Q: What does CCSD(T)//ωB97X-D3(BJ) give for gaseous MeCp (name: methylcyclopentadienyl radical) (remark: a ground state's spin is unsure)?
A: The adiabatic ionisation energy is 8.08 eV.

Task: estimate the r2SCAN+rVV10 result for Gd,F-codoped polar orthorhombic Hf0.5Zr0.5O2 (Pca2₁) with Gd on 6.25% of cation sites and F on 3.12% of anion sites (stress-free, one quasi-random Hf15Zr15Gd2O62F2 cell, single domain, axis 1 the long one and 3 along the polarization as counted from fluorite).
Answer: clamped-ion contribution to the piezoelectric constant e33 0.60 C/m², internal-strain term of e33 -2.12 C/m² and clamped-ion elastic constant C33 425 GPa

Q: What does HSE06 on r2SCAN+rVV10 geometries give for monoclinic P21/c HfO2 with 3.12% cation-site Sr doping and 1.56% of O sites vacant for charge compensation (clamped to the polar phase's (001) plane at 0% biaxial strain, in its own lowest orientation, one quasi-random Hf31SrO63 cell) (remark: not checked against measurements)?
A: The highest occupied level relative to that of the polar Pca2_1 film, aligned at the anions is -0.02 eV and the anion-aligned conduction band edge, with the polar Pca21 film's conduction band edge as zero is 0.15 eV.

Task: estimate the rev-vdW-DF2 result for H2O* + Br* → HBr* + OH* over Mo(110) at an Br precoverage of 6.2 per nm² (1.12 nm² cell) (remark: the barrier may be too high, as the path starts above the reactants' lowest state; the saddle is mainly another motion than the bond's breaking).
Answer: TS O···H distance (bond cleavage) 1.06 Å, hydrogen-bromine distance in the activated complex (bond being formed) 1.89 Å, imaginary frequency of the transition state (magnitude, rigid slab) 4 cm-1, q_ads(TS), net Bader charge -0.63 e and ZPE correction to the forward barrier -0.03 eV